Simulation summary

1. H-capped diamond(111) (one H on every first-layer C) with adsorbed CO, intact molecule, surface coverage 1.14 nm^-2: RPBE-D3//r2SCAN+rVV10 (remark: not checked against measurements) adsorption energy (negative if bound) -0.11 eV
2. HCHO adsorbed on RuAl(110) exposing both Al and Ru atoms: optB88-vdW//rev-vdW-DF2 (remark: the same calculation in rev-vdW-DF2 missed its lab check) adsorption energy (negative if bound) -1.63 eV, formation energy (against CH4(g), H2O(g) and H2(g)) 0.63 eV
3. SiH2(NHtBu)2 adsorbed on bare bixbyite Y2O3(111), intact molecule, surface coverage 0.52 nm^-2: rev-vdW-DF2//r2SCAN+rVV10 (remark: not checked against measurements) adsorption energy (negative if bound) -1.94 eV
4. N2 on the aminated (001) surface of monoclinic HfO2, carrying 3.8 bridging NH2 and 3.8 bridging OH groups per nm², intact molecule, surface coverage 0.95 nm^-2: ωB97M-V//r2SCAN+rVV10 (remark: not checked against measurements; the surface is metastable, as it has a lower form) adsorption energy (negative if bound) -0.23 eV
5. acetylacetone (enol) adsorbed on α-quartz SiO2(0001) with 9.7 F per nm², intact molecule, surface coverage 0.70 nm^-2: HSE06-D3//r2SCAN+rVV10 (remark: not checked against measurements) adsorption energy (negative if bound) -0.38 eV
6. AlF3 adsorbed on Al-terminated Al3Ta(110) precovered with 8.6 C per nm², 1.4 nm² cell: r2SCAN+rVV10//rev-vdW-DF2 (remark: the same calculation in rev-vdW-DF2 missed its lab check on clean surfaces; the surface itself rearranges; the layer rearranges into a lower form than its reference; the layer has a lower arrangement that the search missed; may include a further rebuilding of the surface) adsorption energy (negative if bound) -3.36 eV
7. WCl5 adsorbed on Si0.5Ge0.5(100)-(2×1), with one Cl on each dimer atom, coverage 0.82 per nm², intact: r2SCAN+rVV10 (remark: not checked against measurements; one random arrangement of the alloy) adsorption energy (negative if bound) -0.40 eV
8. SiCl4 on the Si-terminated RhSi(011) surface (MnP type, axes b < a < c) with a precoverage of 12.6 Si per nm², simulation cell of 1.58 nm² in the surface plane: optB88-vdW//rev-vdW-DF2 (remark: the same calculation in rev-vdW-DF2 missed its lab check on clean surfaces; the search may have missed a lower arrangement of the layer) adsorption energy (negative if bound) -0.57 eV, change in adsorption energy from the clean surface (positive if weaker) -0.01 eV